DFT results

| crystal | theory | remark | result |
|---|---|---|---|
| orthorhombic ScSi(111) grown on hexagonal CdSe(11-20) | r²SCAN+rVV10 | this method failed a lab check: work of separation | interface separation energy 0.93 J m-2 |
| In0.25Al0.3125Ga0.4375P/Al0.9375Ga0.0625As0.8125P0.1875 interface on GaAs(001) | HSE06 + spin-orbit coupling | - | conduction band step from the first layer to the second layer -0.066 eV; valence band step from the second layer to the first layer 0.039 eV; calculated bandgap of the first layer 1.984 eV; calculated bandgap of the second layer 1.956 eV |